Interstitial C in β-Ga2O3 (space group C2/m) (charge +4) was studied in DFT-PBEsol, where its d(C–O) to the closest O atom equals 1.26 angstrom and its distance from C to each of its 2nd to 3rd closest O neighbors equals 1.32 angstrom.